Computed values

* Ga6 La2 Sn1 in P-3m1: r2SCAN ρλ along the worst axis 19.7 ×10⁻¹⁶ Ω m²
* Ga1 Gd1 Zn1 in P6_3/mmc: r2SCAN perceptual lightness L* 74, CIELAB a* 4, b* value 3, colour coordinate C* (CIELAB) 5
* P3 Pd1 Sr2 Zn2 in P6_3/mmc: HSE06 computed VBM–CBM gap 0.0 eV
* As4 Ca2 Hf1 Sc1 in P2/m: r2SCAN shear modulus G 40.5 GPa, Young's modulus E 103 GPa, Poisson's ratio (μ) 0.26, theoretical density 5.44 g/cm^3, bulk modulus under hydrostatic loading 72.7 GPa, universal elastic anisotropy index 1.1
* Zr2V4Ga3C3 in C2/c: r2SCAN ρλ along the worst axis 46.5 ×10⁻¹⁶ Ω m²
* Cl2 Cs2 F4 Se1 in I4/mmm: r2SCAN + SOC VB spin splitting 0.00 meV, valence-band spin-splitting coefficient α 0.00 eV Å, SOC-induced conduction-band spin splitting 0.00 meV, conduction-band spin-splitting coefficient α 0.00 eV Å
* Ca1 Cu2 in Imma: r2SCAN average net Bader charge per Ca atom 1.34 e, average net Bader charge per Cu atom -0.67 e
* Er1 Nb2 O8 Rb3 in P-3m1: r2SCAN shifted to the HSE06 gap (remark: 4f levels left out) direct absorption onset at α = 1 μm⁻¹ 6.07 eV, computed onset energy in excess of the band gap E_g 0.10 eV, direct absorption onset at α = 10 μm⁻¹ 6.50 eV, direct contribution to the absorption coefficient at 589 nm 0.00 per μm, η_max of an ideal 0.5 μm thick solar cell (direct transitions only) 0.0 %